| crystal | symmetry | theory | result |
|---|---|---|---|
| Sr2Bi | I4/mmm, #139 | r2SCAN+rVV10 | √⟨u²⟩ per Cartesian component for Sr at 0 K 0.049 angstrom; √⟨u²⟩ per Cartesian component for Bi at 0 K 0.038 angstrom |
| HfCuSiAs | P4/nmm | r2SCAN | √⟨u²⟩ per Cartesian component for Hf at 0 K 0.029 angstrom; √⟨u²⟩ per Cartesian component for Cu at 0 K 0.046 angstrom; √⟨u²⟩ per Cartesian component for Si at 0 K 0.047 angstrom; √⟨u²⟩ per Cartesian component for As at 0 K 0.037 angstrom |
| Fe(IO3)3 | P63 | r2SCAN | √⟨u²⟩ per Cartesian component for Fe at 0 K 0.043 angstrom; √⟨u²⟩ per Cartesian component for I at 0 K 0.038 angstrom; √⟨u²⟩ per Cartesian component for O at 0 K 0.065 angstrom |
| K3BS3 | P21/c, #14 | r2SCAN+rVV10 | √⟨u²⟩ per Cartesian component for K at 0 K 0.067 angstrom; √⟨u²⟩ per Cartesian component for B at 0 K 0.064 angstrom; √⟨u²⟩ per Cartesian component for S at 0 K 0.063 angstrom |
| NiRhTaO6 | P42nm, #102 | r2SCAN+U | √⟨u²⟩ per Cartesian component for Ni at 0 K 0.038 angstrom; √⟨u²⟩ per Cartesian component for Rh at 0 K 0.030 angstrom; √⟨u²⟩ per Cartesian component for Ta at 0 K 0.031 angstrom; √⟨u²⟩ per Cartesian component for O at 0 K 0.053 angstrom |
| NaCuC2 | P4/mmm, #123 | r2SCAN | √⟨u²⟩ per Cartesian component for Na at 0 K 0.078 angstrom; √⟨u²⟩ per Cartesian component for Cu at 0 K 0.056 angstrom; √⟨u²⟩ per Cartesian component for C at 0 K 0.067 angstrom |
| calcite-type scandium orthoborate | R-3c, #167 | r2SCAN | √⟨u²⟩ per Cartesian component for Sc at 0 K 0.041 angstrom; √⟨u²⟩ per Cartesian component for B at 0 K 0.051 angstrom; √⟨u²⟩ per Cartesian component for O at 0 K 0.054 angstrom |
| ordered YAgSe1.5S0.5 | Cm, #8 | r2SCAN | √⟨u²⟩ per Cartesian component for Ag at 0 K 0.052 angstrom; √⟨u²⟩ per Cartesian component for Y at 0 K 0.042 angstrom; √⟨u²⟩ per Cartesian component for Se at 0 K 0.043 angstrom; √⟨u²⟩ per Cartesian component for S at 0 K 0.053 angstrom |
| DyP5 | P21/m | r2SCAN | √⟨u²⟩ per Cartesian component for Dy at 0 K 0.034 angstrom; √⟨u²⟩ per Cartesian component for P at 0 K 0.049 angstrom |
| Ni4Ta2O9 | P-3c1, #165 | r2SCAN+U | √⟨u²⟩ per Cartesian component for Ni at 0 K 0.039 angstrom; √⟨u²⟩ per Cartesian component for Ta at 0 K 0.028 angstrom; √⟨u²⟩ per Cartesian component for O at 0 K 0.053 angstrom |
| B2 AuZn | Pm-3m | r2SCAN | √⟨u²⟩ per Cartesian component for Au at 0 K 0.042 angstrom; √⟨u²⟩ per Cartesian component for Zn at 0 K 0.051 angstrom |
| Li3CuO3 | P42/mnm, #136 | r2SCAN | √⟨u²⟩ per Cartesian component for Li at 0 K 0.084 angstrom; √⟨u²⟩ per Cartesian component for Cu at 0 K 0.039 angstrom; √⟨u²⟩ per Cartesian component for O at 0 K 0.056 angstrom |
| Er3Au3Sb4 | I-43d, #220 | r2SCAN | √⟨u²⟩ per Cartesian component for Er at 0 K 0.037 angstrom; √⟨u²⟩ per Cartesian component for Au at 0 K 0.035 angstrom; √⟨u²⟩ per Cartesian component for Sb at 0 K 0.036 angstrom |
| ScMoO4 | Pbcn | r2SCAN+U | √⟨u²⟩ per Cartesian component for Sc at 0 K 0.043 angstrom; √⟨u²⟩ per Cartesian component for Mo at 0 K 0.031 angstrom; √⟨u²⟩ per Cartesian component for O at 0 K 0.055 angstrom |
| RbTaCl6 | C2/c, #15 | r2SCAN+rVV10 | √⟨u²⟩ per Cartesian component for Rb at 0 K 0.062 angstrom; √⟨u²⟩ per Cartesian component for Ta at 0 K 0.038 angstrom; √⟨u²⟩ per Cartesian component for Cl at 0 K 0.064 angstrom |
| Na3BeAlSi2O8 | P21212, #18 | r2SCAN | √⟨u²⟩ per Cartesian component for Na at 0 K 0.065 angstrom; √⟨u²⟩ per Cartesian component for Be at 0 K 0.059 angstrom; √⟨u²⟩ per Cartesian component for Al at 0 K 0.044 angstrom; √⟨u²⟩ per Cartesian component for Si at 0 K 0.041 angstrom; √⟨u²⟩ per Cartesian component for O at 0 K 0.058 angstrom |
| Ba8V7O22 | C2/m, #12 | r2SCAN+U | √⟨u²⟩ per Cartesian component for Ba at 0 K 0.038 angstrom; √⟨u²⟩ per Cartesian component for V at 0 K 0.039 angstrom; √⟨u²⟩ per Cartesian component for O at 0 K 0.064 angstrom |
| Ba2GeSe2S2 | P21/m, #11 | r2SCAN+rVV10 | √⟨u²⟩ per Cartesian component for Ba at 0 K 0.042 angstrom; √⟨u²⟩ per Cartesian component for Ge at 0 K 0.042 angstrom; √⟨u²⟩ per Cartesian component for Se at 0 K 0.050 angstrom; √⟨u²⟩ per Cartesian component for S at 0 K 0.055 angstrom |
| Ag2SnGeS4 | Pmn21 | r2SCAN | √⟨u²⟩ per Cartesian component for Ag at 0 K 0.056 angstrom; √⟨u²⟩ per Cartesian component for Sn at 0 K 0.047 angstrom; √⟨u²⟩ per Cartesian component for Ge at 0 K 0.043 angstrom; √⟨u²⟩ per Cartesian component for S at 0 K 0.056 angstrom |
| Ba4Hf3O10 | I4/mmm | r2SCAN | √⟨u²⟩ per Cartesian component for Ba at 0 K 0.036 angstrom; √⟨u²⟩ per Cartesian component for Hf at 0 K 0.027 angstrom; √⟨u²⟩ per Cartesian component for O at 0 K 0.062 angstrom |
| ordered AgIn0.5Ga0.5O2 | P-3m1, #164 | r2SCAN | √⟨u²⟩ per Cartesian component for Ag at 0 K 0.043 angstrom; √⟨u²⟩ per Cartesian component for In at 0 K 0.033 angstrom; √⟨u²⟩ per Cartesian component for Ga at 0 K 0.038 angstrom; √⟨u²⟩ per Cartesian component for O at 0 K 0.053 angstrom |
| Cr2S3 | P-31c | r2SCAN | √⟨u²⟩ per Cartesian component for Cr at 0 K 0.041 angstrom; √⟨u²⟩ per Cartesian component for S at 0 K 0.047 angstrom |
| Y2Mo3O12 | Pba2 | r2SCAN | √⟨u²⟩ per Cartesian component for Y at 0 K 0.037 angstrom; √⟨u²⟩ per Cartesian component for Mo at 0 K 0.036 angstrom; √⟨u²⟩ per Cartesian component for O at 0 K 0.067 angstrom |
| LiDySe2 | R-3m, #166 | r2SCAN | √⟨u²⟩ per Cartesian component for Li at 0 K 0.120 angstrom; √⟨u²⟩ per Cartesian component for Dy at 0 K 0.036 angstrom; √⟨u²⟩ per Cartesian component for Se at 0 K 0.043 angstrom |
| CuCrHfS4 | Imma, #74 | r2SCAN | √⟨u²⟩ per Cartesian component for Cu at 0 K 0.048 angstrom; √⟨u²⟩ per Cartesian component for Cr at 0 K 0.042 angstrom; √⟨u²⟩ per Cartesian component for Hf at 0 K 0.035 angstrom; √⟨u²⟩ per Cartesian component for S at 0 K 0.048 angstrom |
| Cu2Mn3O8 | C2/m | r2SCAN+U | √⟨u²⟩ per Cartesian component for Cu at 0 K 0.040 angstrom; √⟨u²⟩ per Cartesian component for Mn at 0 K 0.035 angstrom; √⟨u²⟩ per Cartesian component for O at 0 K 0.051 angstrom |
| AgInSnSe4 | I-4 | r2SCAN+rVV10 | √⟨u²⟩ per Cartesian component for Ag at 0 K 0.054 angstrom; √⟨u²⟩ per Cartesian component for In at 0 K 0.044 angstrom; √⟨u²⟩ per Cartesian component for Sn at 0 K 0.040 angstrom; √⟨u²⟩ per Cartesian component for Se at 0 K 0.047 angstrom |
| CdSiSb2 | I-42d | r2SCAN+rVV10 | √⟨u²⟩ per Cartesian component for Cd at 0 K 0.047 angstrom; √⟨u²⟩ per Cartesian component for Si at 0 K 0.052 angstrom; √⟨u²⟩ per Cartesian component for Sb at 0 K 0.041 angstrom |
| InAlP2 | I-42d | r2SCAN | √⟨u²⟩ per Cartesian component for In at 0 K 0.040 angstrom; √⟨u²⟩ per Cartesian component for Al at 0 K 0.051 angstrom; √⟨u²⟩ per Cartesian component for P at 0 K 0.048 angstrom |
| TlTbSe2 | R-3m, #166 | r2SCAN+rVV10 | √⟨u²⟩ per Cartesian component for Tl at 0 K 0.045 angstrom; √⟨u²⟩ per Cartesian component for Tb at 0 K 0.036 angstrom; √⟨u²⟩ per Cartesian component for Se at 0 K 0.043 angstrom |
| CuInSiTe4 | I-4, #82 | r2SCAN+rVV10 | √⟨u²⟩ per Cartesian component for Cu at 0 K 0.053 angstrom; √⟨u²⟩ per Cartesian component for In at 0 K 0.043 angstrom; √⟨u²⟩ per Cartesian component for Si at 0 K 0.052 angstrom; √⟨u²⟩ per Cartesian component for Te at 0 K 0.041 angstrom |
| Gd2SnI2 | P-3m1, #164 | r2SCAN+rVV10 | √⟨u²⟩ per Cartesian component for Gd at 0 K 0.037 angstrom; √⟨u²⟩ per Cartesian component for Sn at 0 K 0.037 angstrom; √⟨u²⟩ per Cartesian component for I at 0 K 0.044 angstrom |